Na2SnBr4 [Cmmm]
functional: AFQMC on cohesion (against r2SCAN+rVV10)
auxiliary-field quantum Monte Carlo correction to the cohesive energy: -0.01 eV per atom

SrCa$_{2}$O$_{3}$ [P$\bar{3}$m1]
functional: AFQMC on cohesion (against r2SCAN)
auxiliary-field quantum Monte Carlo correction to the cohesive energy: -0.15 eV per atom

NaLiCdO2 [P3m1]
functional: AFQMC on cohesion (against r2SCAN)
auxiliary-field quantum Monte Carlo correction to the cohesive energy: 0.01 eV per atom

Mg$_{5}$P$_{8}$ [C2/m]
functional: AFQMC on cohesion (against r2SCAN)
auxiliary-field quantum Monte Carlo correction to the cohesive energy: 0.04 eV per atom

CdBeGe$_{2}$N$_{4}$ [I$\bar{4}$]
functional: AFQMC on cohesion (against r2SCAN)
auxiliary-field quantum Monte Carlo correction to the cohesive energy: 0.07 eV per atom

spinel zinc thioaluminate
functional: AFQMC on cohesion (against r2SCAN)
auxiliary-field quantum Monte Carlo correction to the cohesive energy: 0.09 eV per atom

CdInAsS [R3m]
functional: AFQMC on cohesion (against r2SCAN)
auxiliary-field quantum Monte Carlo correction to the cohesive energy: 0.08 eV per atom

CuBSeS [Cc]
functional: AFQMC on cohesion (against r2SCAN)
auxiliary-field quantum Monte Carlo correction to the cohesive energy: -0.01 eV per atom

CuGaSnS$_{4}$ [I$\bar{4}$]
functional: AFQMC on cohesion (against r2SCAN)
auxiliary-field quantum Monte Carlo correction to the cohesive energy: 0.08 eV per atom

CuAl$_{2}$AsSe$_{2}$ [I$\bar{4}$m2]
functional: AFQMC on cohesion (against r2SCAN)
auxiliary-field quantum Monte Carlo correction to the cohesive energy: 0.03 eV per atom

KBa$_{4}$B$_{3}$N$_{6}$ [Im$\bar{3}$m]
functional: AFQMC on cohesion (against r2SCAN)
auxiliary-field quantum Monte Carlo correction to the cohesive energy: -0.08 eV per atom

Sr2Bi2Se5 [P-3m1]
functional: AFQMC on cohesion (against r2SCAN)
auxiliary-field quantum Monte Carlo correction to the cohesive energy: 0.05 eV per atom